Computed values

H adsorbed on free-standing single-layer 2H-WS2
functional: hybrid DFT (HSE06)
largest stable q (signed): 1 e
most negative thermodynamically stable charge: -1 e

H2_ads → 2 H_ads on Ir(111) (preadsorbed acac, 3.1 nm⁻²), 1.61 nm² cell, acac: acetylacetonate
functional: harmonic transition-state theory on r²SCAN+rVV10//rev-vdW-DF2
remark: the same calculation in rev-vdW-DF2 missed its lab check on clean surfaces' barriers; the layer rearranges into a lower form than its reference; the layer has a lower arrangement that the search missed; the search may have missed a lower arrangement of the layer; no saddle, as the path falls straight to the products
log10 of the reverse rate constant in s⁻¹ at 300 °C, per site at unit coverages: 8.1

three-pulse thermal ALD process for NiSi2 with Ni(CO)4 first, SiCl4 second and H2 third on Si-terminated NiSi2(111), doses: 10 Pa for 2 s then 100 Pa for 10 s then 100 Pa for 10 s, with 5 s purges
functional: a mean-field microkinetic model on optB88-vdW//rev-vdW-DF2 (worse than guessing on published processes)
remark: this model missed its lab check; growth from the precursor alone may be false; the model has no sink for the precursor's carbon, so any that stays limits growth; saturation is unsure, as dense layers rebuild the surface; unlimited, CVD-like growth from an endless supply of gas, off the film's composition
net Ni atom uptake per ALD cycle at 300 °C: 1.7 atoms/nm²
net Si atom uptake per ALD cycle at 300 °C: 0.021 atoms/nm²
net Ni atom uptake per ALD cycle at 400 °C: 5.4 atoms/nm²
net Si atom uptake per ALD cycle at 400 °C: 0.41 atoms/nm²

clean W(110), inhibitor layer of HCOOH (bound by HCOOH → CHO2* + ½ H2), 1.48 nm² supercell, coverage of 0.7 molecules/nm²
functional: r²SCAN+rVV10
work function (WF): 4.60 eV

gaseous HfCl2(OMe), name: dichloro(methoxo)hafnium
functional: binary-encounter-Bethe (BEB) theory on Hartree-Fock orbitals with an ωB97M-V threshold
remark: not checked against measurements; Hartree-Fock's electronic state may differ from DFT's
total ionization cross section at an incident electron energy of 50 eV: 13.5 Å²
total ionization cross section at an incident electron energy of 70 eV: 14.3 Å²
total ionization cross section at an incident electron energy of 100 eV: 13.9 Å²
total ionization cross section at an incident electron energy of 200 eV: 11.1 Å²
total ionization cross section at an incident electron energy of 500 eV: 6.51 Å²
total ionization cross section at an incident electron energy of 1000 eV: 3.95 Å²

elementary step Ta(CH3O)2N(ad) → Ta(CH3O)N(ad) + CH3O(ad) on ε-TaN(10-11) terminated by N atoms
functional: harmonic transition-state theory on rev-vdW-DF2
remark: this method missed its lab check on barriers; an earlier saddle may be higher
log10 of the forward rate coefficient in s⁻¹ at 200 °C: 3.9
log10 of the forward rate coefficient in s⁻¹ at 300 °C: 5.6
log10 of the forward rate coefficient in s⁻¹ at 400 °C: 6.8
log10 of the reverse rate constant in s⁻¹ at 300 °C, per site at unit coverages: 6.0

gaseous Si(CH2SiMe3)F3, name: trifluoro(trimethylsilylmethyl)silane
functional: r²SCAN-D4//ωB97X-D3(BJ)
remark: this method's mean absolute error is over its lab check's limit; the ion is at best metastable; a dipole-bound anion wouldn't show in this basis
adiabatic EA: -0.67 eV

SiC [P63mc], interstitial H at the threading edge (a-type) dislocation, 4H polytype, Burgers vector 1/3⟨11-20⟩, line along [0001], glide plane (1-100), lowest core structure found, one defect per 10.1 Å of line
functional: HSE06 on r²SCAN geometries
remark: the same calculation in r2SCAN missed its lab check in Si; may not be converged with the cell's size; a better reconstructed core would probably bind less
dislocation binding energy for a Fermi level 0.97 eV above the valence band maximum, positive if attractive: 3.29 eV
dislocation binding energy for a Fermi level 1.89 eV above the valence band maximum, positive if attractive: 4.08 eV

body-centered cubic niobium, niobium vacancy diffusion, path: a nearest-neighbour hop
functional: DFT-PBEsol
remark: an unconfirmed saddle
diffusion energy barrier: 0.41 eV

the aqueous equilibrium [Fe(H2O)6]²⁺ + C3H2O4²⁻ ⇌ [Fe(C3H2O4)(H2O)4] + 2 H2O, ligand, in any protonation state: malonate
functional: ωB97M-V/SMD//B3LYP-D4 with no outer waters
remark: this method missed its lab check; the method's mean absolute error on like measurements is 8.1 log units
log K for binding at 25 °C: 12.8
standard Gibbs free energy of reaction at 25 °C: -72.8 kJ/mol

gas-phase reaction BiH2Cl → BiH2 + Cl
functional: a collision-limit estimate on PBE0-D3(BJ)
remark: not checked against measurements
log10(k∞,max/s⁻¹) at 200 °C: -16.9
log10(k∞,max/s⁻¹) at 300 °C: -11.2
log10(k∞,max/s⁻¹) at 400 °C: -7.2

La-substituted polar orthorhombic ZrO2 with La on 6.25% of cation sites, having compensating vacancies on 1.56% and uncompensated vacancies on 1.56% of its O sites, fully relaxed (zero stress), one Zr30La2O62 SQS realization, single ferroelectric domain, Voigt axes 1 ∥ long lattice vector and 3 ∥ P counted from fluorite
functional: DFT-PBEsol
remark: not checked against measurements; the gap is narrow, which makes responses unsure
elastic constant C11: 332 GPa
elastic constant C22: 340 GPa
elastic constant C33: 333 GPa
elastic constant C23: 116 GPa
elastic constant C13: 107 GPa
elastic constant C12: 134 GPa

fluorine interstitial defect in amorphous In-Ga-Zn oxide of metal composition In:Ga:Zn = 2:3:1, fluoride site at q = -1, F–In bond lengths 2.09 and 2.23 Å, Fermi level at the CBM, referenced to ½F2
functional: HISS
remark: a learned potential made the glass; not checked against measurements; one site in one model
energy required to form the defect in charge state -1: -4.17 eV

Lu5Ge3C [P6_3/mcm], after r2SCAN structural relaxation
functional: PBEsol + Boltzmann transport with a constant mean free path
remark: not checked against measurements
orbital magnetoresistance with the field perpendicular to the current (three-axis average, field × mean free path = 100 T nm): 2.6 %
orbital magnetoresistance with the field perpendicular to the current (three-axis average, field × mean free path = 1000 T nm): 48 %
longitudinal Lorentz-force magnetoresistance Δρ/ρ0 (three-axis mean, B × mean free path = 100 T nm): 1.2 %
longitudinal Lorentz-force magnetoresistance Δρ/ρ0 (three-axis mean, B × mean free path = 1000 T nm): 18 %

gaseous RhI(CO)2⁺, cation of: dicarbonyliodorhodium
functional: ωB97M-V//ωB97X-D3(BJ)
spin multiplicity of the ground state: 2

α-cristobalite SiO2(101) surface with a single-silanol density of 4.9 nm⁻², reaction O-HfCl3* + glycol → O-HfCl2(OCH2CH2OH)* + HCl (co-reactant's ligand exchange; following O-H* + HfCl4 → O-HfCl3* + HCl; the grafted Hf is bonded to one O and one OH of the surface), lateral cell area of 1.63 nm²
functional: rev-vdW-DF2//r²SCAN+rVV10
remark: r2SCAN+rVV10 missed its lab check on barriers; a lower path may exist
activation barrier relative to the adsorbed state: 0.72 eV
transition state energy with respect to the isolated reactants: -0.73 eV
Ea,rev (from adsorbed products): 0.11 eV
overall energy barrier including desorption (largest rise from any state to a later one): 1.04 eV

coincidence interface of Cu(111) with two sheets of graphene, coincidence lattice of 12:13 surface meshes, azimuthal rotation 16.1°, graphene strained by -1.5% and -1.5%
functional: r²SCAN+rVV10
remark: an idealized interface
lowest formation energy of an interfacial Cu vacancy (against bulk Cu): 0.91 eV
lowest formation energy of an interfacial Cu interstitial (against bulk Cu): 0.85 eV

amorphous HfO2 between Pt(111) electrodes, Hf atom (bonded to 6 O at 2.04 to 2.16 Å; 2.9 Å into the amorphous HfO2 from the electrode's outer plane) in a stack
functional: r²SCAN ΔSCF
remark: atoms' shifts narrowly missed their lab check; one small model of the interface; the stack has a lower, rebuilt form; the oxide's binding energies are probably too high
Fermi-referenced Hf 4f binding energy of the solid minus the vacuum-referenced value for HfF4 gas: -9.90 eV

the gas-phase ion-pair formation e⁻ + Hf(NH2)(NMe2) → Hf(NMe2)⁺ + NH2⁻ + e⁻
functional: r²SCAN-D4//ωB97X-D3(BJ)
remark: not checked against measurements
thermodynamic threshold energy at 0 K: 9.52 eV

the reaction Pt(MeCp)(CH3)3* + O* → Pt(MeCp)(CH2)(CH3)2* + OH* on Pt(111)
functional: rev-vdW-DF2
r(C···H) of the scissile bond in the transition structure: 1.33 angstrom
H-O bond length in the transition state (forming bond): 1.39 angstrom
magnitude of the TS imaginary frequency with the slab atoms held fixed: 1161 cm⁻¹
net QTAIM charge on the adsorbate in the transition state: -0.21 e
zero-point energy contribution to the forward activation barrier: -0.08 eV

an O vacancy with added F near the interface of amorphous SiO2 on amorphous InGaZnO4, 0.8 Å into the amorphous InGaZnO4 from interface 1
functional: DFT (r2SCAN)
remark: one site in one model; not checked against measurements
dissociation energy for release of a free F atom, defect charge q = +1 in both initial and final states: 6.99 eV

HfO2 (polar orthorhombic Pca2₁) doped with Ca on 3.12% of the cation sublattice and charge-balanced by vacancies on 1.56% of O sites, (111)-oriented film at -3% epitaxial strain, biaxial, one Hf31CaO63 special quasirandom structure, uniform switching in which polar layers become spacers and vice versa
functional: DFT (LDA)
remark: not checked against measurements
energy barrier to polarisation reversal, ΔEb: 50.9 meV per formula unit
relative energy of the reversed state (initial state = 0, dopants not redistributed): 37.5 meV per formula unit
Psp (half the switching charge along c): 55.5 μC/cm²

bixbyite In2O3 [Ia-3], N on O's site, neutral, 1 unpaired electron
functional: DFT (r2SCAN)
minimum nitrogen–indium separation r_min: 2.14 angstrom
bond-stretching force constant k between N and its nearest In neighbor: 8.7 eV/Å²
d(N–In) for the 2nd closest In atom: 2.19 angstrom
N–In stretching force constant for the 2nd nearest In atom: 6.6 eV/Å²
interatomic distance r(N–In) to the 3rd closest In atom: 2.20 angstrom
spring constant for stretching between nitrogen and the 3rd closest indium atom: 6.0 eV/Å²

non-crystalline Ga2O3, Ga atom (bonded to 4 O at 1.79 to 1.97 Å), quenched, defect-free, sample ID 2
functional: LAK on r²SCAN geometries
remark: such values missed their lab check; a learned potential made the glass
⁷¹Ga quadrupolar coupling constant C_Q: 34.9 MHz

Mo(CO)2* dissociation into Mo(CO)* and CO* on N-precovered Mo(110) (10.7 N/nm²), lateral cell area: 1.12 nm²
functional: r²SCAN+rVV10//rev-vdW-DF2
remark: the same calculation in rev-vdW-DF2 missed its lab check on clean surfaces' barriers; the layer has a lower arrangement that the search missed; the barrier may be too high, as the path starts above the reactants' lowest state; the surface itself rearranges; the layer rearranges into a higher form than its reference, and a lower one may exist; the clean surface's value is doubtful
transition-state energy relative to that on the clean surface, both referenced to the gas phase: 2.92 eV

Cl/Si(110), neutral Ge atom on Si's site, lateral cell area of 1.25 nm²
functional: HSE06-D3(BJ)//r²SCAN+rVV10
remark: r2SCAN+rVV10 missed its lab check; includes the strain of a crowded layer
surface segregation energy referenced to layer 6, negative if favored: 0.40 eV
6th-to-2nd-layer segregation energy, negative when segregation is favoured: 0.04 eV
E_seg (layer 6 → layer 3), negative if favorable: 0.01 eV
segregation energy to the 4th atomic layer from the 6th (negative = energetically favored): 0.00 eV

gaseous tris(acetylacetonato)gallium (Ga(acac)3), Ga atom (bonded to 6 O), isolated-molecule calculation
functional: r²SCAN on r²SCAN+rVV10 geometries
ground-state QTAIM charge of Ga: 2.05 e
Bader charge of Ga with the core hole (hole charge included): 2.47 e

ZrO2 in the tetragonal P42/nmc structure with Er replacing 6.25% of the cations, charge-balanced by vacancies on 1.56% of the O sites, on a (111) polar-phase template at +2% epitaxial strain, in its own energetically favored orientation, one Zr30Er2O63 quasirandom configuration
functional: r²SCAN+rVV10
remark: not checked against measurements; the tetragonal cell is distorted, and is tetragonal only on average
mean optical dielectric constant: 4.97

zinc-blende boron phosphide [F-43m], point defect Na_{i}, N_defect = 1e20 cm^-3, charge state +1, free-carrier scattering omitted
functional: HSE06 (partly with r²SCAN force constants) + T-matrix and Boltzmann transport
remark: the same calculation in r2SCAN missed its lab check on dopants that give free carriers
lattice thermal conductivity κL at 200 K: 439 W/(m·K)
lattice thermal conductivity κL at 400 K: 197 W/(m·K)
lattice thermal conductivity κL at 600 K: 137 W/(m·K)

loss of one Cl atom from adsorbed AlClF2 to the surface, forming AlF2* and Cl*, on Al-terminated Al3Ti(110)
functional: harmonic transition-state theory on optB88-vdW//rev-vdW-DF2
remark: the same calculation in rev-vdW-DF2 missed its lab check on barriers
log10 of the forward rate coefficient in s⁻¹ at 200 °C: 8.1
log10 of the forward rate coefficient in s⁻¹ at 300 °C: 8.9
log10 of the forward rate coefficient in s⁻¹ at 400 °C: 9.5
log10 of the reverse rate constant in s⁻¹ at 300 °C, per site at unit coverages: 12.2
log10 of the reactive sticking coefficient at 300 °C: 0.0

an O vacancy in amorphous In-Ga-Zn oxide (In:Ga:Zn = 1:2:1), 171-atom sample no. 6
functional: DD-PBE0 + transition-state theory with r²SCAN prefactors
remark: a learned potential made the glass; not checked against measurements
log10 D (cm²/s) at 100 °C, EF at the CBM, with trapping in charge state 0: -29.3
log10 D (cm²/s) at 200 °C, EF at the CBM, with trapping in charge state 0: -23.2
log10 D (cm²/s) at 300 °C, EF at the CBM, with trapping in charge state 0: -19.2
log10 D (cm²/s) at 400 °C, EF at the CBM, with trapping in charge state 0: -16.4

gas-phase dissociative electron attachment e⁻ + BMe2 → BMe + CH3⁻
functional: ωB97M-V//ωB97X-D3(BJ)
remark: not checked against measurements
thermodynamic threshold energy at 0 K: 3.07 eV